First-principles data

[PBEsol+D3] SrCaSnO4 in Pmc21: enthalpy of mixing ΔH_mix from the Pbam end members Ca2SnO4 and Sr2SnO4 = 8.351 meV/atom